First-principles data

RPBE ΔSCF on r2SCAN+rVV10 geometries run on uncovered (0001) face of cobalt, surface Co atom (bonded to H and 9 Co; level with the adsorbate-free surface's top heavy atom; one of 4 alike) beside reacted H2S (split into S (on Co) and 2 × H (on Co)), coverage 1.19 per nm² (remark: other products may be lower; about the mean of a spin-split line) finished: Co 2p3/2 binding energy shift relative to the substrate peak = -0.13 eV
r2SCAN ΔSCF on r2SCAN+rVV10 geometries run on (111)-oriented CoSi2 with a bare surface ending in the atomic planes Si, Co, Si, surface Co atom (bonded to 7 Si, and to Cl of the adsorbate; 0.5 Å below the adsorbate-free surface's top heavy atom) beside reacted SiHCl3 (split into Cl2Si (on Co and Si), H (on Si) and Cl (on Co and Si)), coverage 0.91 per nm² (remark: its lab check passed, but had no case like this; other products may be lower) finished: Co 2p3/2 binding energy shift relative to the substrate peak = -0.29 eV, initial-state term of ΔE_B(Co 2p3/2) relative to the substrate line = -0.11 eV, Co 2p3/2 core-level shift from the substrate line (final-state part only) = -0.18 eV
PBEsol ΔSCF on r2SCAN+rVV10 geometries run on gaseous dicobalt hexacarbonyl tert-butylacetylene (CCTBA), Co atom (bonded to 5 C and Co; one of 2 alike), isolated molecule (remark: less sure for a transition metal in a compound) finished: core-level Co 2p3/2 binding-energy shift (relative to Co bonded to 7 C in gaseous CoCp(CO)2) = 0.41 eV
PBEsol ΔSCF on r2SCAN+rVV10 geometries run on bare Ir(111), Co atom (in C6H5CoO; bonded to 6 C, and to 3 Ir of the surface) of the adsorbed product of the step CoCp(CO)2 → Co(C5H5)(CO)* + CO*, coverage 0.98 per nm² (remark: not checked against measurements; the product may have lower forms; less sure for a transition metal in a compound) finished: core-level Co 2p3/2 binding-energy shift (relative to Co bonded to 7 C in gaseous CoCp(CO)2, after adding the adsorbate-free surface's work function) = -2.08 eV
r2SCAN ΔSCF on r2SCAN+rVV10 geometries run on clean RuAl(110), Co atom (bonded to 3 C and N, and to 2 Al and Ru of the surface) of intact adsorbed Co(CO)3(NO), coverage 1.00 per nm² (remark: not checked against measurements; at best metastable, as a reacted form is lower; less sure for a transition metal in a compound) finished: ΔBE(Co 2p3/2) vs. Co bonded to N and 3 C in Co(CO)3(NO)(g) (adsorbate-free surface work function added) = -4.04 eV, initial-state part of the Co 2p3/2 shift (relative to Co bonded to N and 3 C in gaseous Co(CO)3(NO), after adding the adsorbate-free surface's work function) = -1.17 eV, final-state (screening) part of the Co 2p3/2 shift (relative to Co bonded to N and 3 C in gaseous Co(CO)3(NO), after adding the adsorbate-free surface's work function) = -2.87 eV
PBEsol ΔSCF on r2SCAN+rVV10 geometries run on bare Si(100), with buckled dimers (p(2×2)), Co atom (bonded to 6 C, and to Si of the surface) of intact adsorbed CoCp(CO)2, coverage 0.85 per nm² (remark: not checked against measurements; partly dissociated, with a bond stretched by over 18%; less sure, as electrons probably drifted into a level that the hole pulls down; less sure for a transition metal in a compound) finished: core-level Co 2p3/2 binding-energy shift (relative to Co bonded to 7 C in gaseous CoCp(CO)2) = -0.45 eV
PBEsol ΔSCF on r2SCAN+rVV10 geometries run on clean (010) face of orthorhombic NiSi (Pnma, shortest axis b), Co atom (bonded to 3 C and N, and to Si and Ni of the surface) of intact adsorbed Co(CO)3(NO), coverage 0.89 per nm² (remark: not checked against measurements; the thin slab distorts; the surface is metastable, as it has a lower form; partly dissociated, with a bond stretched by over 18%; a bond of the surface opens; less sure for a transition metal in a compound) finished: ΔBE(Co 2p3/2) vs. Co bonded to N and 3 C in Co(CO)3(NO)(g) (adsorbate-free surface work function added) = -3.24 eV
RPBE ΔSCF on r2SCAN+rVV10 geometries run on uncovered (110) face of tungsten, Co atom (in C6H5CoO; bonded to 6 C, and to 3 W of the surface) of the adsorbed product of the step CoCp(CO)2 → Co(C5H5)(CO)* + CO*, coverage 0.88 per nm² (remark: not checked against measurements; the product may have lower forms; less sure for a transition metal in a compound) finished: core-level Co 2p3/2 binding-energy shift (relative to Co bonded to 7 C in gaseous CoCp(CO)2, after adding the adsorbate-free surface's work function) = -2.63 eV
r2SCAN ΔSCF on r2SCAN+rVV10 geometries run on uncovered (111) face of rhodium, Co atom (in C6H5CoO; bonded to 6 C, and to 2 Rh of the surface) of the adsorbed product of the step CoCp(CO)2 → Co(C5H5)(CO)* + CO*, coverage 1.01 per nm² (remark: not checked against measurements; the product may have lower forms; less sure for a transition metal in a compound) finished: core-level Co 2p3/2 binding-energy shift (relative to Co bonded to 7 C in gaseous CoCp(CO)2, after adding the adsorbate-free surface's work function) = -2.62 eV, initial-state part of the Co 2p3/2 shift (relative to Co bonded to 7 C in gaseous CoCp(CO)2, after adding the adsorbate-free surface's work function) = 0.63 eV, final-state (screening) part of the Co 2p3/2 shift (relative to Co bonded to 7 C in gaseous CoCp(CO)2, after adding the adsorbate-free surface's work function) = -3.25 eV